Computed values

TASK on r2SCAN geometries gives rutile GeO₂:W (P42/mnm) with W_Ge on 4.17% of Ge sites, 1.5×10²¹ cm⁻³ (periodic array of neutral dopants, at the undoped r2SCAN lattice, site symmetry mmm, no spin-orbit coupling) (remark: not checked against measurements; another form is close in energy, and other methods may prefer it) a calculated mean position of the lowest majority-spin W d level in the band gap above the VBM of 1.94 eV, a calculated bottom of the lowest majority-spin W d level in the gap (above the valence band edge) of 1.93 eV, a calculated upper edge of the lowest majority-spin W d gap state, relative to the VBM of 1.95 eV, a filling of the lowest majority-spin W d level in the gap of 100 % and a share on W of the lowest majority-spin W d level in the gap of 78 %. r2SCAN on r2SCAN+rVV10 geometries gives a surface Al atom (bonded to 7 Al, and to Cl of the adsorbate; 0.3 Å above the adsorbate-free surface's top heavy atom) beside intact adsorbed WCl5 on clean Al(111) surface (coverage 0.91 per nm²) (remark: may be in another magnetic state) a Q_Bader of Al (ground state) of 0.49 e and a final-state Bader charge of Al, including the core-hole charge of -0.73 e.